Within rev-vdW-DF2, the reaction Ru(C6H6)(chd)* + O* → Ru(chd)* + cyclo[CH(O)CHCHCHCHCH]* on Ru(10-15) (chd: 1,3-cyclohexadiene) (remark: an earlier saddle may be higher) is found to have a Ru-C bond length in the transition state (breaking bond) of 3.42 Å, a forming C-O bond distance at the TS of 1.83 Å, a transition-state imaginary-mode wavenumber with immobile slab atoms, sign dropped of 406 cm⁻¹, a Bader charge on the adsorbate in the transition state (net) of -0.95 e and a ΔE$_{ZPE}$‡ for the forward reaction of 0.02 eV. Within PBEsol, the band of the O-H stretch of hydrogen-bonded OH bonded to Si (the 3rd highest in wavenumber of 3 such; one mode per cell) at the reacting site after the step O-H* + Si(nPr)(OMe)3 → O-Si(nPr)(OMe)2* + MeOH on α-cristobalite SiO2(101) with 4.9 single silanols per nm² (1.6 nm² cell) (remark: not checked against measurements; the product may have lower forms) is found to have a per-cell infrared absorption intensity for light polarized normal to the surface of 320 km/mol. Within ωB97M-V//ωB97X-D3(BJ), the gas-phase dissociation GeHEt⁺ → GeEt + H⁺ (remark: not checked against measurements) is found to have an energy change on dissociation at 0 K of 8.19 eV. Within HSE06 (partly with r2SCAN force constants) + T-matrix and Boltzmann transport, C on Be's site in wurtzite BeO in P63mc (charge +2, no free-carrier scattering, 1e20 defects/cm³) (remark: the same calculation in r2SCAN missed its lab check on dopants that give free carriers; the defect's scattering is probably a little low) is found to have an average rate of phonon scattering by defects at 3 THz of 0.21 ns⁻¹, an average rate of phonon scattering by defects at 4 THz of 0.79 ns⁻¹, an average rate of phonon scattering by defects at 6 THz of 6.4 ns⁻¹, an average rate of phonon scattering by defects at 8 THz of 37 ns⁻¹, an average rate of phonon scattering by defects at 12 THz of 170 ns⁻¹ and an average rate of phonon scattering by defects at 16 THz of 210 ns⁻¹. Within r2SCAN on r2SCAN+rVV10 geometries, the reaction Si-N + NH3 → Si-NH2 + H-N of one molecule with one Si-N bond in hydrogenated amorphous SiCN with 39 atomic percent hydrogen (simulated as Si$_{36}$N$_{22}$C$_{28}$H$_{54}$) (3-bond average, typical sites) (remark: barely checked against measurements; the glass is a bond-switching model; probably about 0.2 eV too low, to judge by coupled cluster on molecules; at some sites the attacked bond doesn't fully break; at some sites a higher saddle may lie on the way) is found to have a relative TS energy ΔE$_{TS}$ (w.r.t. the gas-phase reactant and guest-free glass) of 2.56 eV and a reaction barrier measured from the molecule's most stable state beside the bond of 2.54 eV. Bi8 I1 Ni8 S1 in P4, tetragonal (at the r2SCAN equilibrium geometry) was studied in r2SCAN + Boltzmann transport with a constant mean free path (remark: this method missed its lab check; so anisotropic that a polycrystal's value can lie far from the mean), where its apparent charge-carrier density from the modulus of the mean Hall constant at 295 K equals 1.46 ×10²² cm⁻³ and its Hall mobility at 295 K divided by the mean free path in nm equals 1.50 cm2/V·s. B2 La1 Rh3 in P6/mmm, hexagonal (at the r2SCAN equilibrium geometry) was studied in PBEsol, where its a-axis ρ₀λ figure of merit in the constant-mean-free-path approximation equals 21.6 ×10⁻¹⁶ Ω m², its product of bulk resistivity and electron mean free path for current along c, with constant mean free path equals 5.32 ×10⁻¹⁶ Ω m² and its resistivity-mean free path product ρλ in the constant-λ approximation (from the orientationally averaged conductivity) equals 10.7 ×10⁻¹⁶ Ω m². Within RPBE + harmonic transition-state theory on rescaled rev-vdW-DF2 geometries and vibrations, O out-diffusion at Si-terminated TaSi$_2$(10$\bar{1}$2) (O areal density 1.0 nm⁻², from the energetically preferred site 2.15–4.3 Å below the surface to that in the top 2.15 Å) (remark: not checked against measurements) is found to have a common logarithm of the first-order rate constant (s⁻¹) at 200 °C of 12.2, a common logarithm of the first-order rate constant (s⁻¹) at 300 °C of 12.3 and a common logarithm of the first-order rate constant (s⁻¹) at 400 °C of 12.4. Within RPBE + harmonic transition-state theory on rescaled rev-vdW-DF2 geometries and vibrations, H penetration into Ir(111) (the most weakly bound atom of an adsorbed layer of 15.5 H atoms/nm² (9 per cell), with the others left on the surface, from its most stable site up to 2.15 Å deep to that 2.15 to 4.3 Å deep, no tunneling) (remark: not checked against measurements) is found to have a common logarithm of the first-order rate constant (s⁻¹) at 200 °C of 6.9, a common logarithm of the first-order rate constant (s⁻¹) at 300 °C of 8.0 and a common logarithm of the first-order rate constant (s⁻¹) at 400 °C of 8.7. Within LAK on r2SCAN geometries, an In atom (bonded to 6 O; 2.96 Å from the defect) at interstitial H (charge +1; as a hydroxyl; nearest metals Ga at 2.3 Å, In at 2.4 Å, Ga at 2.5 Å, Ga at 2.8 Å and In at 3.0 Å) in amorphous In-Ga-Zn oxide (In:Ga:Zn = 2:1:1) (remark: such values missed their lab check, which had only other elements; a learned potential made the glass) is found to have a ¹¹⁵In quadrupolar coupling constant C_Q of -84 MHz. an antipolar Pbca Hf$_{0.5}$Zr$_{0.5}$O$_2$ (100) slab in vacuum (6 cation layers) (indexed with a = 10.0 Å, b = 5.2 Å, c = 5.1 Å, alternating Hf/Zr layers, coverage of 2 H$_2$O per 27 Å² surface cell on each side) was studied in LDA on r2SCAN+rVV10 geometries (remark: the same calculation in r2SCAN+rVV10 missed its lab check), where its surface energy (mean of both faces, relative to the crystal and free H2O at 0 K) equals -0.44 J/m^2 and its reaction energy per H$_2$O taken up by the bare film (negative if exothermic) equals -2.061 eV. Ti on Si's site next to interstitial H in beta-Si3N4 in P63/m (charge -2, spin 1/2, about Cs symmetry, nucleus: Ti with 1 H at 1.78 Å and 4 N at 1.93 to 2.07 Å, part of the defect and with the most spin) was studied in r2SCAN on HSE06 geometries (remark: transition-metal guests' couplings missed their lab check; the orbital term is left out, and may be large; in a test radical the isotropic part was over 25% off the all-electron value), where its ⁴⁷Ti anisotropic hyperfine coupling b (A∥ = a + 2b) equals 13.9 MHz. the reaction ZrCp2* + H* → Zr(Cp)* + CpH* on Si-terminated ZrSi2(021) (axes c < a < b) was studied in r2SCAN+rVV10//rev-vdW-DF2 (remark: the same calculation in rev-vdW-DF2 missed its lab check; the path may rise further; only an estimate, as no saddle converged), where its reaction barrier referenced to the separately adsorbed reactants equals 2.04 eV. An O atom (bonded to 1 In, 1 Ga and 1 Zn; to 2 In, 1 Ga and 1 Zn without the defect; 3.51 Å from the defect) at interstitial H (charge -1; as a hydroxyl; nearest metals Zn at 2.5 Å, Zn at 2.6 Å, Ga at 2.7 Å, Zn at 2.8 Å and Ga at 3.2 Å) in a-InGaZnO$_4$ (cooling rate 3 K/ps) was studied in r²SCAN (remark: not checked against measurements; a learned potential made the glass; metals trap two of the electrons, and in HSE06 such forms are almost never as stable as charge +1; includes a lasting rearrangement of the glass; without the cell's charged background, about 0.2 eV higher per unit of positive charge; with the core hole its sign may differ), where its initial-state O 1s binding energy relative to the average for oxygen in the defect-free film equals -0.58 eV and its initial-state chemical shift of the O 1s XPS binding energy from the same atom's defect-free value equals -0.77 eV. Within HSE06 (partly with r2SCAN force constants) + T-matrix and Boltzmann transport, the point defect Al$_{\mathrm{i}}$ in In1 P1 (+3 charge state, 1 × 10²⁰ defects per cm³, excluding phonon scattering by free carriers) (remark: the same calculation in r2SCAN missed its lab check on dopants that give free carriers; the defect's scattering is probably a little low) is found to have a lattice thermal conductivity at 300 K with defect scattering from force-constant changes only (defect mass neglected) of 24.9 W/m·K. Within RPBE//rev-vdW-DF2, SiH$_2$I$_2$(ads) → SiH$_2$I(ads) + I(ads) on Ni-terminated δ-Ni$_2$Si(100) (axes b < a < c) (remark: not checked against measurements; an adsorbate has partly split; a pose with a barely broken bond is lower) is found to have a ΔE$_r$ (each adsorbed species calculated separately) of -1.03 eV.